DFT results

We ran RPBE ΔSCF on r2SCAN+rVV10 geometries on a surface W atom (bonded to 10 W, and to P of the adsorbate; 0.1 Å above the adsorbate-free surface's top heavy atom) beside intact adsorbed PH3 on bare W(110) (coverage 0.88 per nm²) (remark: its lab check passed, but had no case like this; at best metastable, as a reacted form is lower) and found that its W 4f7/2 core-level binding energy (CLBE, Fermi-level reference, aligned to one measured peak) is 31.01 eV and its ΔEB(W 4f7/2) relative to the substrate line is -0.38 eV.